* Cu2Mg(PO4)2 [P1, triclinic]: r2SCAN+U net magnetic moment 0.0 μB per atom
* Lu2Co3Si5 [C2/c, monoclinic]: r2SCAN meta-GGA volume 14 Å³ per atom
* Bi3Se2S2 [C2/m, monoclinic]: r2SCAN+rVV10 volume 29 Å³ per atom
* V3GeC2 [P63/mmc, hexagonal]: r2SCAN meta-GGA net magnetic moment 0.0 μB per atom
* KNbS2 [P63/mmc, hexagonal]: r2SCAN meta-GGA formation energy -1.4 eV per atom
* LaPt2Ga5 [Immm, orthorhombic]: r2SCAN meta-GGA density 9.78 g/cm³, energy above competing phases 47 meV/atom, cohesive energy 4.45 eV/atom, states at Fermi level 0.28 per eV per atom
* CaSeO3 [P21, monoclinic]: r2SCAN meta-GGA density 3.31 g/cm³, energy above competing phases 14 meV/atom, cohesive energy 4.65 eV/atom
* AlSbSe3 [Pmc21, orthorhombic]: HSE06+D3 net magnetic moment 0.0 μB per atom
* Mn3Sb5O9I3 [P-1, triclinic]: r2SCAN+U+rVV10 largest atomic moment 4.15 μB, magnetisation 0.00 T, lead of parallel spins over the best other order -6 meV per magnetic atom
* Ti3InN (310) [Pm-3m, cubic]: r2SCAN meta-GGA surface energy 1.9 J/m²
* PbPo [Fm-3m]: HSE06 hybrid DFT (remark: without spin-orbit coupling) theoretical band gap 0.7 eV
* Ba5OS4 [R-3m, rhombohedral]: r2SCAN meta-GGA density 4.54 g/cm³, energy above competing phases 57 meV/atom, cohesive energy 4.92 eV/atom
* InTaSe2 [P-6m2]: r2SCAN meta-GGA net magnetic moment 0.0 μB per atom
* L10 FePd [P4/mmm], (100) surface: r2SCAN meta-GGA surface energy 1.9 J/m²
* NbMoC (110) [Fdd2, orthorhombic]: r2SCAN meta-GGA surface energy 2.9 J/m²
* LiZrAs [P4/nmm, tetragonal]: the relaxation of a second structure type (r2SCAN) theoretical change of the functional's gap to the half-Heusler form 0.00 eV, change of volume to the half-Heusler form 14.5 %